First-principles data

MnSeF (P3m1), shear strain of +2.25% between the [11-20] and [1-100] directions by r2SCAN+rVV10 -> magnetization M 1.33 μB per atom
Gd₂Rh₆BC (Fm-3m) by MS1 -> magnetization M 1.35 μB per atom
AgCoP (P4/nmm) by PBEsol+SOC -> magnetization M 0.16 μB per atom
TiRhNi2 (I4/mmm) by DFT-PBEsol -> magnetization M 0.18 μB per atom
potassium hexafluororuthenate(V) (KRuF₆) (R-3) by hybrid DFT (HSE06) -> magnetization M 0.38 μB per atom
SrMnRuP₂ (I-4m2) by DFT-PBEsol (remark: not the ground state) -> magnetization M 0.20 μB per atom
MgNiO₂ (I4₁/amd) by AM05 (remark: not the ground state) -> magnetization M 0.29 μB per atom
Ni2SiO4 (Fd-3m), -1.6% biaxial strain in the (110) plane by r2SCAN+rVV10 -> magnetization M 0.57 μB per atom
RuTiAl (I4mm) by rev-vdW-DF2 -> magnetization M 0.23 μB per atom
KGdTe2 (R-3m), +1.6% uniaxial strain along [0001] by DFT (LDA) -> magnetization M 1.75 μB per atom
CoNi₅Al₂ (I4/mmm) by PBEsol+SOC -> magnetization M 0.31 μB per atom
MnAl₂S₂Se₂ (P1) by DFT (LDA) -> magnetization M 0.71 μB per atom